Computed values

Crystal, Space group, Method, Remark, ΔE_f [eV per atom]
Nb2WC2, R3m, optB88-vdW, -, -0.46
Ca4PBiBr2, P2/m, LDA, -, -1.57
NiCuIn, F-43m, PET-OMat-S (machine-learned potential), -, 0.12
In2AlAs3, Cm, LDA, -, -0.08
B4PAsSb2, Pmm2, rSCAN, -, 0.12
CaAuHg3, I4mm, SOGGA11, -, -0.38
BaPb2F6, Immm, LDA, doubtful: it includes the strain energy of another functional's geometry, -3.06
AuLi3, Pm-3m, SCAN, -, -0.47